| Formula | Symmetry | Case | Functional | Remark | Result |
|---|---|---|---|---|---|
| a-InZnO (In:Zn = 5:1) | - | In atom (bonded to 5 O; 2.77 Å from the defect) at two interstitial H from a split H2 (charge 0; as one H on metal and a hydroxyl; the metals nearest to either H are In at 1.8 Å, Zn at 2.3 Å, Zn at 2.4 Å, In at 2.8 Å and In at 2.8 Å) | HSE06 on r2SCAN geometries | such values missed their lab check, which had only other elements; a learned potential made the glass | quadrupole coupling constant C_Q of ¹¹⁵In 316 MHz |
| non-crystalline Ga$_2$O$_3$ | - | hydroxyl's O at interstitial H (charge +1) | LAK on r2SCAN geometries | such values missed their lab check; a learned potential made the glass; some sites include a lasting rearrangement of the glass | average magnitude of C_Q = e²qQ/h for ¹⁷O across 31 sites 6.24 MHz; minimum magnitude of the ¹⁷O quadrupolar coupling constant C_Q over 31 sites 3.43 MHz; upper end of the range of ¹⁷O C_Q magnitudes across 31 sites 8.03 MHz; 1σ variation over 31 sites in the unsigned ¹⁷O NMR quadrupolar coupling C_Q 0.97 MHz; size of the quadrupole coupling C_Q of ¹⁷O, mean over the 26 sites where it's bonded to 2 Ga 6.48 MHz; size of the quadrupole coupling C_Q of ¹⁷O, mean over the 5 sites where it's bonded to 3 Ga 5.00 MHz |
| SiH$_3$CH$_3$(ads) → SiH$_2$CH$_3$(ads) + H(ads) on Si-terminated CoSi$_2$(111), CH$_2$CHCH$_2$-precovered at 6.3 nm⁻² | - | 1.12 nm² cell | rev-vdW-DF2 | not checked against measurements; the surface itself rearranges; the layer rearranges into a higher form than its reference, and a lower one may exist; the search may have missed a lower arrangement of the layer | surface reaction energy ΔE, each adsorbate in its own cell 0.63 eV |
| β-Si$_3$N$_4$(0001) surface terminated with 6.0 NH$_2$ and 6.0 NH per nm² | - | band of the antisymmetric Si-N stretch of NH bonded to two Si (one mode per cell) at the reacting site after the step N-H* + Hf(NMe2)4 → N-Hf(NMe2)3* + HNMe2, 1.5 nm² cell | GGA-PBEsol | not checked against measurements; the product may have lower forms; rough, from few k-points | absolute IR intensity A per cell (E ∥ surface, both directions summed) 180 km/mol |
| ligand-exchange intermediate for IrCl(CO)$_3$(g) + SiH(CH$_3$)$_3$(g) → IrH(CO)$_3$(g) + SiCl(CH$_3$)$_3$(g) | - | singlet, whose only reacting bonds are the old Ir-Cl and the new Ir-H | r2SCAN-D4//ωB97X-D3(BJ) | not checked against measurements | ΔH(298 K) relative to separated reactants -57.5 kJ/mol |
| Fe_3 cluster on the clean RuO$_2$(110) surface | - | unreacted with the surface | GGA-PBEsol | the same calculation in r2SCAN+rVV10 missed its lab check; rests on an intact structure that is metastable against reacting with the surface; the slab's magnetism may be an artefact | energy of the non-flat (heaped or upright) geometry referenced to the flat-lying geometry 1.72 eV |
| a-InGaO (In:Ga = 1:5) | - | Ga atom (bonded to 4 O; 3.52 Å from the defect) at an O vacancy holding one H (charge -1; as H on metal; the missing O was bonded to 3 Ga; nearest metals Ga at 1.8 Å, Ga at 1.8 Å, Ga at 2.0 Å, Ga at 3.3 Å and Ga at 3.6 Å) | r²SCAN | not checked against measurements; a learned potential made the glass; metals trap two of the electrons, and in HSE06 such forms are almost never as stable as charge +1; without the cell's charged background, about 0.2 eV higher per unit of positive charge; with the core hole its sign may differ | initial-state gallium 1s core-electron binding energy minus its mean value in the film without defects -0.05 eV; initial-state ΔBE(Ga 1s) vs. the same atom without the defect 0.10 eV |
| AlTiN$_2$ | No. 141 | diffusion of interstitial phosphorus, at rest P takes a site of N and pushes that atom out | RPBE on rescaled r2SCAN geometries | not checked against measurements; the small cell strains the interstitial, raising its energy; the small cell strains the saddle, raising its energy | migration energy E$_m$ within the (001) plane excluding ZPE 1.87 eV; diffusion barrier in the (001) plane with r2SCAN zero-point correction 1.85 eV |
| TiC | Fm-3m | S trapped at a vacancy of C | PBEsol on rescaled r2SCAN geometries | not checked against measurements; the lowest interstitial has a host atom off its site, which may take a high barrier to reach; in the undisturbed crystal it would dissolve less, bind to vacancies much more strongly and perhaps move faster | common logarithm of the vacancy content per matrix atom that puts half of the S in S–vacancy complexes at 100 °C -49.1; common logarithm of the vacancy content per matrix atom that puts half of the S in S–vacancy complexes at 400 °C -26.7; common logarithm of the vacancy content per matrix atom that puts half of the S in S–vacancy complexes at 800 °C -16.3 |
| perovskite CaTiO3 with 2 Gd for Ca and 1 Ca vacancy in 8 formula units | - | lowest arrangement found, stress-free, space group Pm | r2SCAN+rVV10 | not checked against measurements | effective number of nearest neighbors around Ca 7.6; largest calcium shift from the ideal position 0.32 Å; mean titanium–ligand distance 1.944 Å; d$_{min}$ of Ti bonds 1.816 Å; effective number of nearest neighbors around Ti 5.8; largest titanium shift from the ideal position 0.15 Å |
| O vacancy with added H and OH near the interface of amorphous SiO2 on monolayer MoS2 | - | 1.8 Å into the amorphous SiO2 from interface 1 | r2SCAN+rVV10 | one site in one model; this method missed its lab check | d(O-H), q = 0 0.965 Å; harmonic O-H stretching-mode wavenumber (q = 0) 3755 cm⁻¹; anharmonically corrected O-H stretching frequency, q = 0 3571 cm⁻¹; harmonic O–D stretching frequency, charge state 0 2734 cm⁻¹; anharmonic O-D LVM wavenumber, q = 0 2636 cm⁻¹ |
| substitutional Al on the Si site near the interface of Si$_3$N$_4$ on the polar faces of Al$_{0.25}$Ga$_{0.75}$N | - | 2.6 Å into the amorphous Si3N4 from interface 1, the metal face, (0001), of Al0.25Ga0.75N against Si3N4, at a site bonded to 4 N | HSE | one site in one model; a metastable level; the glass itself may hold the carrier; the defect moves or rebonds away from this site; this method missed its lab check | Fermi level position above the Al$_{0.25}$Ga$_{0.75}$N VBM where the stable charge state changes between 0 and -1 0.95 eV; conduction band minimum of Al$_{0.25}$Ga$_{0.75}$N minus the (0/-1) charge transition level 2.77 eV; 0/-1 trap level above the valence band edge of amorphous Si$_3$N$_4$ 0.32 eV; energy from the 0/-1 transition level up to the amorphous Si$_3$N$_4$ CBM 4.12 eV |